| compound | case | theory | remark | energy change on moving the solute from a substitutional site in bulk Cu to the segregation site [eV] |
|---|---|---|---|---|
| vanadium solute at the Σ11[11̄0](113) symmetrical tilt grain boundary in face-centered cubic copper | Cu substitutional site, 1.2 Å off the boundary plane, 1 solute/0.85 nm² | r²SCAN | this method missed its lab check | 0.00 |